Formula, Symmetry, Functional, Result
Sc2Ti4O9, Cc, r²SCAN+U, "b-axis hole mass mh,b 5.4 m0; hole effective mass along a direction 3° from [10−1] 22 m0"
Ca2ZnWO6, C2/m, r2SCAN, "b-axis hole mass mh,b 0.53 m0; hole band mass in a direction inclined at 7° to [001] 0.71 m0; hole effective mass at 7° from the normal to the bc plane 19 m0"
strontium molybdate(IV), C2/m, r²SCAN+U, "b-axis hole mass mh,b 1.4 m0; mh at 2° to the (001) plane normal 1.8 m0; hole band mass in a direction inclined at 2° to [100] 17 m0"
InTiVCl6, C2/c, r²SCAN+U+rVV10, hole effective mass along a direction 3° from [101] 4.3 m0; hole band mass in a direction inclined at 22° to [100] 20 m0
Ba3Al10GeO20, C2/m, r2SCAN, "hole effective mass along a direction 19° from [101] 2.6 m0; b-axis hole mass mh,b 4.3 m0; hole band mass in a direction inclined at 20° to [001] 9.3 m0"
CoF2, Pnma, r²SCAN+U, "b-axis hole mass mh,b 12 m0"
Na3Ca2YbBiSb2, Amm2, r²SCAN+rVV10, "a-axis hole mass mh,a 24 m0"
Na2AgPS4, Pmn2_1, r2SCAN, "a-axis hole mass mh,a 0.83 m0; effective hole mass along the crystallographic c axis 1.5 m0; b-axis hole mass mh,b 2.2 m0"
Sr3Ce2ThP6, C2/m, r²SCAN+rVV10, "a-axis hole mass mh,a 0.94 m0; b-axis hole mass mh,b 0.94 m0; effective hole mass along the ab-plane normal 1.4 m0"
Cs2Sc2TeSe3, P3m1, r²SCAN+rVV10, ab-plane hole mass 0.37 m0
BaLaSb2S6, P2_1/c, r²SCAN+rVV10, "hole band mass in a direction inclined at 6° to [100] 1.2 m0; mh at 6° to the (001) plane normal 2.5 m0; b-axis hole mass mh,b 3.8 m0"
Sr3LaCu4O8, Pmc2_1, r2SCAN, "b-axis hole mass mh,b 0.33 m0; effective hole mass along the crystallographic c axis 0.33 m0; a-axis hole mass mh,a 3.0 m0"
LiCa2PuO6, P2_1/c, r2SCAN, "mh at 15° to the (001) plane normal 1.1 m0; b-axis hole mass mh,b 3.6 m0; hole band mass in a direction inclined at 15° to [100] 11 m0"
Cu2CdGeTe2Se2, C2, r²SCAN+rVV10, "mh at 21° to the (001) plane normal 0.26 m0; b-axis hole mass mh,b 0.53 m0; hole band mass in a direction inclined at 21° to [100] 1.6 m0"
Ba2OS, Pnma, r²SCAN+rVV10, "a-axis hole mass mh,a 2.0 m0; b-axis hole mass mh,b 4.4 m0; effective hole mass along the crystallographic c axis 6.1 m0"
NaSbO2F2, P2_1/c, r2SCAN, "effective hole mass along the crystallographic c axis 8.3 m0; b-axis hole mass mh,b 26 m0"